When the recoil ejection of Cl from the surface of dimerized Si(100) (2×1) carrying 0.8 Cl atoms/nm² on former H sites of an adlayer of one H per dimer atom (chlorine at the very top of the slab, attached through 1 Cl–Si bond, recoiling perpendicularly outward, 0 K, 1.18 nm² cell) is calculated with RPBE on r2SCAN geometries (remark: the same calculation in r2SCAN missed its lab check on differences between elements' cohesive energies), the frozen-atom removal energy (to take neutral Cl far away with every atom frozen) is 3.92 eV.